DFT results

ε-Cu<sub>3</sub>Sn (Pmmn, No. 59) | GGA-PBEsol | density of states within about 0.2 eV of the Fermi energy: 0.271 states/eV per atom
MnZn (Pm-3m, No. 221), Vac<sub>Mn</sub> (q = 0) defect, supercell of 32 atoms, under manganese-rich conditions | GGA-PBEsol | formation energy: 0.50 eV